First-principles data

- Sr2AgO2Cl (R-3m): DFT-HSE06 calculated smallest direct band-gap energy Eg,dir 4.39 eV